crystal	space group	functional	result
ScHf3Ge4	Pm, no. 6	r2SCAN	C46 -2.7 GPa
ZrAgAu	Imm2, no. 44	r2SCAN	partial DOS of Zr 4d states at E_F per eV and Zr atom 1.11; partial DOS of Ag 4d states at E_F per eV and Ag atom 0.048; partial DOS of Au 5d states at E_F per eV and Au atom 0.075
Sr3Ag2Ga9	Immm	r2SCAN	bare Drude plasma energy 3.51 eV; lowest principal unscreened plasma frequency 2.78 eV; lowest plasmon frequency 12.51 eV; localised surface plasmon Q factor (−ε_1/ε_2) for 633 nm light 0.15; solar absorptance at zero transmittance 38 %; visible transmittance T_vis at a film thickness of 10 nm 16 %
BaMg3Ga2	C2/m, no. 12	r2SCAN	bulk modulus 39 GPa